According to GGA-PBEsol, a C_N center (next to 3 Al and 1 In) in orthorhombic In₃Al₄N₇ (Imm2, no. 44) (1/14 substitution) (remark: doubtful: the moment doesn't fit the electron count, so bands are partly filled on this k-mesh) has a net spin magnetisation per cell of 0.875 μB and a maximum local spin moment of 0.292 μB.
According to LDA, a neutral In vacancy (next to 1 In, 2 S and 1 Se) in In3GaSeS3 (Pm) (32-atom cell) has a net spin magnetisation per cell of 0.994 μB and a maximum local spin moment of 0.325 μB.
According to r²SCAN+D3(BJ), a neutral Hᵢ center in monoclinic K₂RuO₂F₄ (C2/m, no. 12) (calculated in a cell of 36 atoms) has a net spin magnetisation per cell of 1 μB and a maximum local spin moment of 0.471 μB.
According to LDA, a neutral v_Cs center in cubic Cs₂LiCoC₆N₆ (Fm3̄m, no. 225) (calculated in a cell of 32 atoms) has a net spin magnetisation per cell of 1 μB and a maximum local spin moment of 0.376 μB.
According to PBEsol+SOC, Zr substituting for Al in chalcopyrite CuAlS2 (I-42d) (1 in 10) has a net spin magnetisation per cell of 0.997 μB, a maximum local spin moment of 0.575 μB and a maximum magnitude of the site-projected orbital moment of 0.062 μB.
At the rMS-RPBEl level, a neutral v_P center (site 6 of 7) in monoclinic Ga₄B₃P₇ (Cm, no. 8) (calculated in a cell of 42 atoms) shows a net spin magnetisation per cell of 1 μB and a maximum local spin moment of 0.294 μB.
At the HSE level, a C_Se center in zinc blende BeSe (1/27 substitution) (remark: doubtful) shows a net spin magnetisation per cell of 2 μB.
According to LDA, a neutral Na vacancy in a sheet of NaTaOCl4 (28-atom cell) (remark: doubtful) has a net spin magnetisation per cell of 0.132 μB and a maximum local spin moment of 0.011 μB.
At the r²SCAN level, Sr substituting for U in UWB4 (Cmmm) (1 in 4) (remark: doubtful) shows a net spin magnetisation per cell of 5.837 μB.
At the r²SCAN level, a neutral v_N center (next to 4 Al) in trigonal GaAl₂N₃ (P31m, no. 157) (calculated in a cell of 36 atoms) shows a net spin magnetisation per cell of 0.998 μB and a maximum local spin moment of 0.053 μB.
According to M06-SX, a neutral Ni-on-As antisite in NiAsS (P213) (24-atom cell) has a net spin magnetisation per cell of 5.015 μB and a maximum local spin moment of 0.985 μB.
According to r²SCAN, Mn substituting for Na in NaLaNiWO6 (P21/m) (1 in 4) has a net spin magnetisation per cell of 12 μB and a maximum local spin moment of 4.395 μB.
According to mTASK, a neutral Y-on-Li antisite in Cs2LiYI6 (Fm-3m) (40-atom cell) has a net spin magnetisation per cell of 2 μB and a maximum local spin moment of 0.701 μB.
According to r²SCAN, As substituting for Se (next to 6 Sn) in SrSn2Se3 (P-3m1) (1 in 12) (remark: doubtful: the moment doesn't fit the electron count, so bands are partly filled on this k-mesh) has a net spin magnetisation per cell of 0.645 μB and a maximum local spin moment of 0.070 μB.
At the r²SCAN level, Si substituting for P in In2Al2PAs3 (P-4m2) (1 in 4) (remark: doubtful) shows a net spin magnetisation per cell of 0.272 μB and a maximum local spin moment of 0.067 μB.
According to r²SCAN+D3(BJ), a neutral v_Ga center (site 2 of 2) in trigonal InGaSe₂ (P3m1, no. 156) (calculated in a cell of 32 atoms) (remark: doubtful: the moment doesn't fit the electron count, so bands are partly filled on this k-mesh) has a net spin magnetisation per cell of 0.778 μB and a maximum local spin moment of 0.068 μB.
At the N12 level, a Sn_Bi center (site 2 of 2) in trigonal GeBi₄Se₇ (P3̄m1, no. 164) (1/12 substitution) shows a net spin magnetisation per cell of 0.955 μB and a maximum local spin moment of 0.149 μB.
According to SCAN+rVV10, Ga substituting for Ti in Zn2TiO4 (P4322) (1 in 4) (remark: doubtful: the moment doesn't fit the electron count, so bands are partly filled on this k-mesh) has a net spin magnetisation per cell of 0.556 μB and a maximum local spin moment of 0.120 μB.
According to r²SCAN, an Al_Y center (site 2 of 2) in rhombohedral Gd₃YO₆ (R3̄, no. 148) (1/4 substitution) has a net spin magnetisation per cell of 84 μB and a maximum local spin moment of 6.916 μB.
At the r²SCAN level, a P_O center in anticotunnite Li₂O (doped with 25% phosphorus) (remark: doubtful) shows a net spin magnetisation per cell of 0.250 μB and a maximum local spin moment of 0.165 μB.
According to GGA-PBEsol, Al substituting for Ti in TiSnS4 (I-4) (1 in 5) (remark: doubtful: the moment doesn't fit the electron count, so bands are partly filled on this k-mesh) has a net spin magnetisation per cell of 0.709 μB and a maximum local spin moment of 0.063 μB.
At the r²SCAN level, a Sr_Ba center in monoclinic BaCoSO (P2₁/m, no. 11) (1/8 substitution) shows a net spin magnetisation per cell of 0.000 μB and a maximum local spin moment of 2.276 μB.
At the LDA+U level, a neutral Hᵢ center in monoclinic CsNbP₂O₈ (C2/m, no. 12) (calculated in a cell of 36 atoms) (remark: doubtful) shows a net spin magnetisation per cell of 0.003 μB and a maximum local spin moment of 0.001 μB.
According to r²SCAN, a neutral In-on-As antisite (site 1 of 5) in In2Ga2BAs5 (Cm) (50-atom cell) has a net spin magnetisation per cell of 0.000 μB and a maximum local spin moment of 0.000 μB.